Compound, Space group, Case, Method, Result
(10-10) AgW6 surface, #148, 10.3 Å thick film, HSE06, electronic DOS in a window of about ±0.2 eV centered on the Fermi energy 0.522 states/eV per atom
Bi2Sb4SeTe8, #156, "neutral Cu interstitial (Cu_i), periodic cell with 45 atoms", r²SCAN+D3(BJ)-ATM, calculated width of the largest electronic gap close to E_F 0.463 eV; calculated occupied-unoccupied gap 0.000 eV
ordered Ge0.125Si0.875, #51, "neutral Si-on-Ge antisite defect (Si_Ge), Si-rich case, periodic cell with 32 atoms", PBEsol, formation enthalpy 0.03 eV
full-Heusler Fe2MnGe, -, -, HSE06, electronic DOS in a window of about ±0.2 eV centered on the Fermi energy 0.702 states/eV per atom; spin polarization around the Fermi energy -58.71 %; maximum spin magnetic moment on a single atom 3.049 μB
GaFeRbF6, #149, -, r²SCAN, a-axis lattice constant 5.368 Å; lattice constant c 5.992 Å
AlZnSc2, #123, "Y-on-Sc substitution (Y_Sc), doped with 12.5% yttrium", r²SCAN, a-axis lattice constant 3.357 Å; lattice constant c 6.884 Å; ⟨d⟩ from the doped site to its 14 NNs 3.182 Å; volume change per atom 2.547 %
W2TaTi2N5, #156, "neutral W-on-Ti antisite defect (W_Ti) (site 2 of 2), periodic cell with 40 atoms", r²SCAN+D3(BJ), electronic DOS in a window of about ±0.4 eV centered on the Fermi energy 0.360 states/eV per atom
Pb6Se5S, #189, -, PBEsol, aggregate shear-wave velocity V_S 1.703 km s⁻¹; Debye temperature derived from elastic moduli 185.9 K
TiPdPb, F-43m, "Sb substituting for Pb, 1 in 8", r²SCAN+rVV10, calculated width of the largest electronic gap close to E_F 0.449 eV; calculated occupied-unoccupied gap 0.000 eV
SnTiSi2O8, #47, -, revTPSS, hole conductivity effective mass (directional harmonic mean) 1.767 m0
Li3K2CsSe3O12, #44, -, PBEsol, one-third of the trace of the high-frequency dielectric tensor 2.299; static refractive index n(0) averaged over directions 1.516
Ta4Zr, #87, "Nb-on-Ta substitution (Nb_Ta), 1-in-20 replacement", HSE03, electronic DOS in a window of about ±0.4 eV centered on the Fermi energy 1.164 states/eV per atom